Calculated properties

formula & symmetry & system & functional & remark & result \\
\hline
second intermediate in the aqueous cleavage of the Si-C bond of Si(OH)F2-CH3 (a cluster model of a low-k organosilicate) by F⁻ with NH4⁺ & - & 3 further explicit waters, etchant at 1 mol/L, its parts already together, associative path; at this point: adduct & B3LYP-D4/C-PCM & - & Si-C distance (bond to the leaving group) 1.917 Å \\
F on O's site in amorphous Ga2O3 & - & mean over sites & r2SCAN + transition-state theory & a learned potential made the glass; not checked against measurements; a lower hop is often missed; one hop doesn't show how mobile it is & log10 of the lowest-barrier hop's rate per second (charge +1, F moves to another place, at 100 °C) -6.0; log10 of the lowest-barrier hop's rate per second (charge +1, F moves to another place, at 250 °C) -0.7; log10 of the lowest-barrier hop's rate per second (charge +1, F moves to another place, at 400 °C) 2.2 \\
amorphous SiO2 with 4.1 OH/nm² & - & reaction O-H* + O-AlBr2* → (O)2AlBr* + HBr (later ligand exchange; following O-H* + AlBr3 → O-AlBr2* + HBr; the grafted Al is bonded to one O and one OH of the surface), 1.45 nm² surface cell & rev-vdW-DF2//r2SCAN+rVV10 & not checked against measurements; one patch of a glass that a learned potential made; other bonds change too & reaction energy (to the separated products) 1.66 eV; reaction energy (to the adsorbed products, before desorption) 0.92 eV; desorption energy of the gaseous product 0.74 eV \\
Si(001)-(2×1) surface terminated with hydrogen except at the reaction site & - & band of the Ge-N stretch of NH2 bonded to Ge (mixed with the wag of NH2 bonded to Ge; one mode per cell) at the reacting site after the step NH3(g) → NH2* + H* (at the two atoms of one dimer (bare Ge and bare Ge)), cell area 2.4 nm² & r2SCAN+rVV10 & the product may have lower forms & mean length of the stretching bonds 1.862 Å; Cartesian force constant between the bond's two atoms (along the bond) 16.0 eV/Å²; share of the named motion in the band 64 % \\
hydroxylated m-HfO2(-111) surface (OH coverage: 2.3 nm⁻² terminal, 2.3 nm⁻² bridging) & - & those unreacted O-H bonds that were held in place (3 per cell) around the step O-H* + MoOCl4 → O-MoOCl3* + HCl, cell area 1.3 nm² & finite-field PBEsol & not checked against measurements; other bonds also changed, which the equation doesn't show; each bond is taken as a local mode & summed infrared intensity of their stretches (before the step, field normal to the surface) 62 km/mol \\
reaction Ir(Me-amd)(CO)2* → Ir(Me-amd)(CO)* + CO* on Ir(111) precovered with 7.4 O per nm² & - & 1.61 nm² cell, Me-amd: N,N'-dimethylacetamidinate & optB88-vdW//rev-vdW-DF2 & the same calculation in rev-vdW-DF2 missed its lab check on clean surfaces' barriers; the barrier may be too high, as the path starts above the reactants' lowest state & activation barrier from the adsorbed reactant 0.72 eV; energy of the transition state relative to the gas-phase reactant -1.53 eV; energy of the transition state less that on the clean surface, both relative to the gas 1.68 eV \\
Ru2Si & Pnma & free-standing 0.79 nm diameter [010] nanowire, 15 atoms per repeat, as Ru10Si5 & RPBE on rescaled r2SCAN geometries & functionals differ widely on its moments & largest atomic magnetic moment 0.88 μB; lowest atomic magnetic moment (negative if opposed to the largest) -0.03 μB; net sum of the atomic magnetic moments (per 15-atom cell) 3.24 μB \\
beta-Si3N4 & P63/m & Al on Si's site next to Si on N's site, on the N site with 3 Si neighbours at a mean 1.73 Å, net spin 1 μB at charge +3 and 0 μB at charge +2, in a metastable form at charge +2 & HISS & one charge is never the lowest (negative U); such values missed their lab check & relaxation energy (charge +3, from the geometry of charge +2) 1.25 eV; Huang Rhys factor (charge +3, from the geometry of charge +2) 21; effective phonon energy (charge +3, along the +3/+2 configuration coordinate) 54 meV; relaxation energy (charge +2, from the geometry of charge +3) 1.38 eV; Huang Rhys factor (charge +2, from the geometry of charge +3) 26; effective phonon energy (charge +2, along the +3/+2 configuration coordinate) 47 meV \\
O diffusion along the (21-31) twin boundary in hcp Ru & - & - & GGA-PBEsol & the same calculation in r2SCAN missed its lab check & segregation energy from its most stable site in bulk Ru (negative if bound) -2.21 eV \\
CH3CH(CH3)OH* → CH3CH(CH3)O* + H* on Mo(110) precovered with 5.3 Br/nm² & - & surface cell area 1.12 nm² & harmonic transition-state theory on rev-vdW-DF2 & this method missed its lab check on clean surfaces' barriers; the layer rearranges into a higher form than its reference, and a lower one may exist; may be too fast, as any rise to the separated fragments isn't counted & log10 of the forward rate constant in s⁻¹ (200 °C) 10.4; log10 of the forward rate constant in s⁻¹ (300 °C) 10.9; log10 of the forward rate constant in s⁻¹ (400 °C) 11.3 \\
reaction of HBr with Cd(OH)(SeH)(H2O)2 in water to give CdBr(OH)(H2O)2 and SeH2 & - & 1 M undissociated species in pure water, implicit solvent only & LC-ωPBE-D3(BJ)/SMD//B3LYP-D4 & checked against only a few measurements & Gibbs energy of reaction at 25 °C -46.6 kJ/mol \\
a parallel bilayer of GeI2 in AbC BcA stacking & - & sites lettered from the bottom, anions in capitals & r2SCAN+rVV10 & not checked against measurements & energy relative to AbC AbC stacking 3.75 meV per unit cell \\
C & Fd-3m & Be on C's site next to O on C's site, net spin 1 μB at charge -1 and 0 μB at charge -2 & HISS & such barriers missed their lab check, and real ones can be far lower & Marcus capture barrier (electron capture at charge -1) 0.38 eV \\
amorphous InGaZnO_x (In/Ga/Zn molar ratio 5/1/6) & - & O atom (bonded to 1 Ga and 2 Zn; 3.04 Å from the defect) at interstitial H (charge +1; as a hydroxyl; nearest metals In at 2.6 Å, Zn at 2.7 Å, In at 2.8 Å, In at 2.8 Å and Ga at 2.9 Å) & HSE06 on r2SCAN geometries & such values missed their lab check; a learned potential made the glass & quadrupole coupling C_Q of ¹⁷O 3.42 MHz \\
BN & F-43m & S on N's site next to a vacancy of B, charge +1, spin 1/2, about Cs symmetry, nucleus: N with 3 B at 1.53 to 1.56 Å, 2.86 Å from the atom with the most spin & HSE & may be spin-contaminated & principal ¹⁴N hyperfine value (smallest in size) -22.4 MHz; principal ¹⁴N hyperfine value (middle in size) -23.0 MHz; principal ¹⁴N hyperfine value (largest in size) -111 MHz; core-polarization part of the isotropic ¹⁴N hyperfine coupling 28.8 MHz \\
amorphous InGaZnO_x (In/Ga/Zn molar ratio 4/2/3) & - & Ga atom (neighbours O at 1.82, 1.86 and 1.93 Å; H at 1.56 Å; nearest metal Zn at 2.84 Å; 1.56 Å from the defect) at an O vacancy holding one H (charge -1; as H on metal; the missing O was bonded to 1 In, 1 Ga and 1 Zn; nearest metals Ga at 1.8 Å, Zn at 2.5 Å, In at 2.6 Å, Zn at 3.0 Å and In at 3.5 Å) & r2SCAN ΔSCF & not checked against measurements; a learned potential made the glass; it may ionize in a larger cell; metals trap two of the electrons, and in HSE06 such forms are almost never as stable as charge +1; without the cell's charged background, about 0.2 eV higher per unit of positive charge & core-level Ga 2p binding-energy shift (relative to its element's mean in the defect-free film) 0.26 eV \\
zincblende aluminum arsenide & - & V_As defect, total magnetic moment 1 μB for q = 0 and 0 μB for q = -1 & r²SCAN & one charge is never the lowest (negative U); such values missed their lab check & relaxation energy (charge 0, from the geometry of charge -1) 0.47 eV; Huang Rhys factor (charge 0, from the geometry of charge -1) 29; effective phonon energy (charge 0, along the 0/-1 configuration coordinate) 15 meV; relaxation energy (charge -1, from the geometry of charge 0) 0.56 eV; Huang Rhys factor (charge -1, from the geometry of charge 0) 26; effective phonon energy (charge -1, along the 0/-1 configuration coordinate) 21 meV \\
bare bixbyite Y2O3(111) & - & etch step *OH + *OH → *O + H2O(g) (H2O forming from OH and a neighbouring OH; once the site has reacted with 2 HCl), 1.94 nm² cell & r2SCAN+rVV10 & the initial surface may have a lower form & zero-point correction to the reaction energy (to the separated products) -0.07 eV \\
diffusion of the Si self-interstitial along the coincidence interface of Si-terminated CoSi2(111) with Ta-terminated WC-type TaN(0001) & - & near-coincidence 7:12 cell, rotated through 10.9°, TaN layer under -2.2% and -2.2% in-plane strain & r²SCAN & this method missed its lab check; an idealized interface; may depend on the cell's width; the defect's lowest form includes an antisite, and might come apart & segregation energy from the same defect in bulk CoSi2 (negative if bound) -0.52 eV \\
reaction Ru(dmbd)(CO)3* → Ru(CO)3* + dmbd* on Al-terminated RuAl(100) precovered with 1.2 dmbd per nm² & - & 1.61 nm² cell, dmbd: 2,3-dimethylbutadiene & r2SCAN+rVV10//rev-vdW-DF2 & the same calculation in rev-vdW-DF2 missed its lab check on clean surfaces' barriers; any barrier to entering the layer is left out & energy of the transition state relative to the gas-phase reactant -0.57 eV \\
initially bare tetragonal SrTiO3(001), SrO-ended, after replacing 7.4 O per nm² by S & - & reaction O(surface) + H2S(g) → S(surface) + H2O(g), 1.21 nm² surface cell & RPBE//r2SCAN+rVV10 & not checked against measurements; a rebuilt layer, which a real surface needn't reach & mean reaction energy (from zero up to this coverage) -0.13 eV; mean reaction energy (from 5.0 per nm² up to this coverage) 0.79 eV \\
amorphous In-Ga-Zn oxide (In:Ga:Zn = 2:1:1) & - & O atom (bonded to 3 In; 3.84 Å from the defect) at interstitial H (charge -1; as a hydroxyl; nearest metals In at 2.4 Å, Ga at 2.5 Å, In at 2.8 Å, In at 2.8 Å and In at 3.2 Å) & HSE06 on r2SCAN geometries & such values missed their lab check; a learned potential made the glass; it may ionize in a larger cell; metals trap two of the electrons, and in HSE06 such forms are almost never as stable as charge +1; includes a lasting rearrangement of the glass & quadrupole coupling C_Q of ¹⁷O 3.95 MHz \\
ordered GeSe0.25S0.75 & P-1 & Sn_Se defect, ordered alloy, under the most favorable growth conditions for the defect, Δμ_Sn = -0.47 eV and Δμ_Se = -0.48 eV relative to the elemental phases & r2SCAN+rVV10 with HSE06 band edges & not checked against measurements & formation energy with Fermi level at valence band top (charge -2) 4.06 eV \\
α-aluminum oxide & - & Mo_i defect, total magnetic moment 2 μB for q = +2 and 1 μB for q = +1 & r²SCAN & such energies were too low in their lab check & vertical emission energy if radiative (electron capture at charge +2) 1.68 eV; vertical photoionization energy (electron release from charge +1) 3.87 eV; vertical emission energy if radiative (hole capture at charge +1) 3.28 eV; vertical photoionization energy (hole release from charge +2) 5.47 eV \\
1T-HfS2 & P-3m1 & interstitial Ni & HSE & - & distance from the Ni atom to its nearest neighbour, S (charge +2) 2.48 Å; distance from the Ni atom to its nearest neighbour, S (charge +1) 2.27 Å; distance from the Ni atom to its nearest neighbour, S (charge 0) 2.21 Å \\
amorphous InGaZnO_x (In/Ga/Zn molar ratio 3/1/2) & - & In atom (neighbours O at 2.05, 2.08, 2.09, 2.14 and 2.29 Å; nearest metal Ga at 3.03 Å; 2.59 Å from the defect) at an O vacancy (charge +2; the missing O was bonded to 1 In, 1 Ga and 1 Zn; nearest metals Zn at 1.8 Å, Ga at 2.0 Å, In at 2.6 Å, In at 3.3 Å and In at 3.4 Å) & r²SCAN & such values missed their lab check, which had only other elements; a learned potential made the glass; the structure isn't a minimum in HSE06 & quadrupole coupling C_Q of ¹¹⁵In 260 MHz; field-gradient asymmetry η 0.36 \\
surface reaction NiCl2(ads) → NiCl(ads) + Cl(ads) on Ni/Si-terminated NiSi(111) initially covered with 2.6 H adatoms per nm² & - & surface cell area 1.16 nm² & r2SCAN+rVV10//rev-vdW-DF2 & the same calculation in rev-vdW-DF2 missed its lab check on clean surfaces' barriers; the layer rearranges into a higher form than its reference, and a lower one may exist & reverse activation barrier from the separately adsorbed products 0.83 eV; energy of the transition state relative to the gas-phase reactant -3.27 eV; energy of the transition state less that on the clean surface, both relative to the gas 0.53 eV \\
F on O's site in amorphous InGaZnO4 (cooled at 270 K/ps) & - & - & r²SCAN & a learned potential made the glass; not checked against measurements; a lower hop is often missed; one hop doesn't show how mobile it is & standard deviation over sites of the lowest single-hop barrier (charge +1, F moves to another place) 0.55 eV \\
isolated Co_ad on Al(111) (biaxial tension, ε = 3%) & - & - & r2SCAN+rVV10 & not checked against measurements; the adatom is metastable, as it's lower once it enters or rearranges the surface; it's partly embedded in the top layer & hopping diffusion barrier in the easiest direction 0.311 eV \\
wurtzite GaN & P63mc & interstitial H next to interstitial N, net spin 1 μB at charge +1 and 0 μB at charge 0 & r2SCAN + one-dimensional multiphonon theory with HSE06 coupling & other routes probably dominate; depends on where the coupling is taken; such values missed their lab check badly, and real capture can be far faster & direct multiphonon capture cross-section at 300 K (electron capture at charge +1) 1.5e-15 cm² \\
o-Hf0.5Zr0.5O2(100) on a-SiO2 & - & Hf atom (bonded to 6 O at 1.94 to 2.54 Å and 1 H at 2.10 Å; bonded to the added H; 1.3 Å into the orthorhombic Hf0.5Zr0.5O2 from the interface) at an O vacancy with added H (charge -1; 0.3 Å into the amorphous SiO2 from the interface) in a stack & HSE & one small model of the interface; the alloy is an ordered stand-in; atoms move off their sites & intrinsic-atomic-orbital (IAO) charge of Hf (ground state) 1.38 e \\
interstitial O near the a-HfO2/a-In3GaZn2O8 interface & - & amorphous HfO2 side of interface 2, depth 0.8 Å, bound to 3 Hf and 1 Zn in the 0 charge state, 3 Hf and 1 Zn in the -2 state & HSE & one site in one model; this method missed its lab check & effective correlation energy U (charge -1) -0.66 eV \\